LaSc2RuO6 (space group R3), Zr substituting for Sc (site 2 of 2), 25% Zr / PBEsol / a-axis lattice constant 5.475 Å / c-axis length 14.67 Å / average of the 6 shortest interatomic distances from the doping site 2.105 Å / ΔV/V (per-atom volumes) 2.700 %
Hf1 N3 Ti2 (space group P-3m1), Sn substituting for Ti, 1 out of 8 / PBEsol / a-axis lattice constant 3.092 Å / c-axis length 7.478 Å / average of the 6 shortest interatomic distances from the doping site 2.172 Å / ΔV/V (per-atom volumes) 2.955 %
trigonal tellurium, substitutional Sb, 1 out of 27 / PBE+D3(BJ) / a-axis lattice constant 4.344 Å / c-axis length 5.880 Å / average of the 2 shortest interatomic distances from the doping site 2.928 Å / ΔV/V (per-atom volumes) -0.744 %
cobalt metal (space group I4/mmm), with +2.4% equibiaxial strain applied parallel to (001) / PBE / a-axis lattice constant 2.555 Å / c-axis length 3.410 Å; vs measured: Co (bct (tetragonally distorted bcc), I4/mmm): a = 2.87, c = 2.792 Å (pseudomorphic strained film on Fe(001), up to 15 A thick, quantitative LEED)
O6 Pb2 Sn1 Ti1 (space group P4mm), In substituting for Sn, 1 out of 4 / PBE / a-axis lattice constant 3.879 Å / c-axis length 9.912 Å / average of the 5 shortest interatomic distances from the doping site 2.141 Å / ΔV/V (per-atom volumes) 1.298 %
Ga1 Li1 Mg6 O8 (space group P4/mmm), In substituting for Mg (site 2 of 3), 1 out of 12 / PBE / a-axis lattice constant 4.300 Å / c-axis length 8.625 Å / average of the 6 shortest interatomic distances from the doping site 2.202 Å / ΔV/V (per-atom volumes) 4.829 %
Ag1 Pd2 Ti1 (space group Pmmn) / PBE / a-axis lattice constant 4.619 Å / lattice parameter b 5.669 Å / c-axis length 4.823 Å / volumetric mass density 9.694 g/cm³ / mean nearest-neighbor separation 2.788 Å / shortest interatomic distance 2.788 Å
YCuOTe (space group P3m1) / PBE / a-axis lattice constant 4.006 Å / c-axis length 6.178 Å / volumetric mass density 5.726 g/cm³ / mean nearest-neighbor separation 2.253 Å / shortest interatomic distance 2.082 Å
As1 Ga6 P5 (space group R3) / PBE / a-axis lattice constant 6.768 Å / c-axis length 19.32 Å
As1 Cs1 Se2 (space group P21/c) / PBEsol / a-axis lattice constant 6.990 Å / lattice parameter b 14.70 Å / c-axis length 11.16 Å
ScGaAl2N4 (space group Pm), Hf substituting for Sc, under +3% of biaxial strain in the (010) plane ({11-20} on the underlying hexagonal axes), 1 in 4 / PBEsol / a-axis lattice constant 5.293 Å / lattice parameter b 3.165 Å / c-axis length 5.767 Å / average of the 4 shortest interatomic distances from the doping site 2.066 Å / ΔV/V (per-atom volumes) 0.211 %
RuMo3Si8 (space group Cmmm) / PBEsol / a-axis lattice constant 6.838 Å / lattice parameter b 14.81 Å / c-axis length 3.537 Å / volumetric mass density 5.690 g/cm³ / mean nearest-neighbor separation 2.481 Å / average distance from Mo to its 8 nearest neighbors 2.552 Å
gallium(III) antimonide / PBE / a-axis lattice constant 6.216 Å / volumetric mass density 5.296 g/cm³ / mean nearest-neighbor separation 2.692 Å / average distance from Ga to its 4 nearest neighbors 2.692 Å; vs measured: a = 6.12 Å (zincblende, 293 K), density = 5.619 g/cm³ (single crystal, 293 K)
niobium monophosphide (space group I41md), Se substituting for P, 1 out of 18 / PBEsol / a-axis lattice constant 3.319 Å / c-axis length 11.37 Å / average of the 6 shortest interatomic distances from the doping site 2.571 Å / ΔV/V (per-atom volumes) 0.631 %
stannite CuZn2InSe4, Hg substituting for Cu, 1 out of 4 / PBE / a-axis lattice constant 5.874 Å / c-axis length 11.77 Å / average of the 4 shortest interatomic distances from the doping site 2.702 Å / ΔV/V (per-atom volumes) 3.432 %
As1 In2 P1 (space group Cm) / PBE / a-axis lattice constant 7.432 Å / lattice parameter b 4.296 Å / c-axis length 7.443 Å / volumetric mass density 4.971 g/cm³ / mean nearest-neighbor separation 2.607 Å / average distance from In to its 4 nearest neighbors 2.631 Å
Cu2WP2Cl2, Nb substituting for W in a sheet, 1 in 4 / r2SCAN / a-axis lattice constant 7.527 Å / lattice parameter b 8.006 Å / thickness excluding van der Waals radii 2.951 Å / average of the 4 shortest interatomic distances from the doping site 2.341 Å / relative change in area per atom 0.430 %
N2 Ti1 Zr1 (space group P4/mmm), Mn substituting for Ti, 1 out of 8 / PBEsol / a-axis lattice constant 3.125 Å / c-axis length 4.402 Å / average of the 6 shortest interatomic distances from the doping site 2.261 Å / ΔV/V (per-atom volumes) 0.375 %
Al2 Ni1 (space group I4/mmm) / PBEsol / a-axis lattice constant 3.145 Å / c-axis length 7.973 Å
Au2 Br3 Cl3 Cs2 (space group Fmm2) / PBE / a-axis lattice constant 11.04 Å / lattice parameter b 11.69 Å / c-axis length 10.91 Å
Cu3 Sn1, (0001)-oriented slab, with a thickness of about 8 Å / PBEsol / a-axis lattice constant 5.493 Å / mean nearest-neighbor separation 2.607 Å / thickness excluding van der Waals radii 6.736 Å
V2MnFe (space group P4/mmm) / PBEsol / a-axis lattice constant 2.839 Å / c-axis length 5.651 Å / volumetric mass density 7.752 g/cm³ / mean nearest-neighbor separation 2.451 Å / shortest interatomic distance 2.447 Å
titanium diantimonide (space group I4/mcm) / r2SCAN / a-axis lattice constant 6.700 Å / c-axis length 5.802 Å; vs measured: a = 6.666, c = 5.817 Å (CuAl2 type)
Hf2 S2 Se1 Te1, nanosheet / PBEsol / a-axis lattice constant 3.688 Å / mean nearest-neighbor separation 2.600 Å / thickness excluding van der Waals radii 3.285 Å / average distance from Se to its 3 nearest neighbors 2.658 Å / average distance from Te to its 3 nearest neighbors 2.882 Å